First-principles data

1. Sc<sub>2</sub>IrAl (#123), (110) facet, 4.7 Å thick: DFT (PBEsol) work function φ 3.8 eV
2. SrAu2Ga2Sn (P-3m1), (11-20) surface, 4.5 Å film: r2SCAN+SOC work function φ 4.0 eV
3. YbNiAl (#189), (10-10) facet, 17.1 Å thick: hybrid DFT (HSE06) work function φ 2.7 eV
4. La4AgZn2Al (R-3m), (10-10) surface, 6.1 Å film: DFT (PBEsol) work function φ 3.2 eV
5. NbPtSi (Pnma), (001) surface, 11.0 Å film: hybrid DFT (HSE06) work function φ 4.5 eV
6. Ti<sub>4</sub>WRu<sub>3</sub> (#123), (110) facet, 8.6 Å thick: hybrid DFT (HSE06) work function φ 4.7 eV
7. MgScPtAu (#216), (110) facet, 9.2 Å thick: r2SCAN+SOC work function φ 3.9 eV
8. Pt<sub>4</sub>Ni<sub>5</sub>, (100)-oriented film, film thickness ~8 Å, {110}-oriented with respect to the parent cubic axes, Fe in place of the outermost Ni: HSEsol (remark: doubtful: the cells may be in different spin or electronic states, so their differences needn't come from the stated change) work function φ 4.2 eV
9. AgAuS<sub>2</sub> (#12), (010) facet, 7.2 Å thick: r2SCAN+SOC work function φ 4.6 eV
10. RuB (#194), (10-10) facet, 9.8 Å thick: r2SCAN+SOC work function φ 5.1 eV
11. Nb<sub>4</sub>CrSi<sub>3</sub> (#140), (101) facet, 10.9 Å thick: SOGGA work function φ 4.1 eV
12. TaAuAg (#129), (110) facet, 6.0 Å thick: r2SCAN+SOC work function φ 4.5 eV
13. Ca2PtAu (P21/m), (010) surface, 8.8 Å film: hybrid DFT (HSE06) work function φ 3.0 eV
14. Ru<sub>3</sub>CuAl<sub>8</sub> (#71), (010) facet, 12.5 Å thick: DFT (r2SCAN) work function φ 3.4 eV
15. Ba<sub>2</sub>TaAs<sub>3</sub> (#63), (100) facet, 6.4 Å thick: DFT (PBEsol) work function φ 2.4 eV
16. LaRuGe (#129), (100) facet, 4.3 Å thick: DFT (PBEsol) work function φ 3.4 eV